Ca7ScF16 (space group Fm-3m) | DFT (r2SCAN) (remark: the magnetic order is undecided) | total magnetic moment per atom 0.04 μB/atom
BeO (space group P42/mnm) | r2SCAN+rVV10 | total magnetic moment per atom 0.00 μB/atom
Ag3SiTe4 (space group I-42m) | DFT (r2SCAN) | total magnetic moment per atom 0.00 μB/atom
Mg7WO8(O2)4 (space group P1) | DFT (r2SCAN) | total magnetic moment per atom 0.00 μB/atom